{"formula": "SrLiSn", "sg": "P63/mmc", "case": "+1% biaxial strain in the (0001) plane", "xc": "DFT-PBEsol", "E_strain [meV per atom]": 1.208, "average in-plane stress (σ_xx + σ_yy)/2 (tensile > 0) [GPa]": 0.829}